Simulation summary

AlB2-type TaB2 (P6/mmm), (10-11) surface, 12.4 Å film; PET-OMat-S (machine-learned potential); surface energy 1.65 J/m²
tetragonal La₅SiTe₄ (I4/m); r²SCAN+SOC; N(E) within ~0.4 eV of E_F 0.540 states/eV per atom
tetragonal Pt₃Al (P4/mbm); r²SCAN; N(E) within ~0.4 eV of E_F 0.518 states/eV per atom
ε-indium sulfide, Ir-on-In substitution, 1 in 12; HSE06; calculated largest energy gap near the Fermi level 1.344 eV; calculated highest occupied to lowest unoccupied eigenvalue gap 1.344 eV; vs observed: undoped In2S3 (β, I41/amd): band gap 2.1 eV (indirect)